Calculated properties

Calculations on La7Ir5 in C2/m with r2SCAN, for the best-conducting or the mean polarisation (remark: above a zero of ε1 at 1.55 eV that is too damped to count) yield a ħω_p of the lowest plasmon (most conductive polarisation or polarisation average) of 11.40 eV. With r2SCAN+U+rVV10, we obtain for NaMn3Br8 in C2/m a fraction of the positive contribution to thermal expansion canceled by modes with negative Grüneisen parameters at 300 K (r2SCAN+U) of 0.00 %, a r2SCAN+U full-QHA orientation-averaged linear expansion coefficient α_L(300 K) of 43.7 ppm/°C and a Young's modulus × (mean linear CTE at 300 K, r2SCAN+U+vdW)² of 21.0 J/(m³ K²). Calculations on a stannite Cu2HgSnTe4(102) slab with r2SCAN+rVV10 yield an E_vac − E_F of 5.13 eV. Calculations on Sc8C2N3 in C2/m with PBEsol yield an elastic shear modulus of 67 GPa and a Young's modulus (Y) of 171 GPa.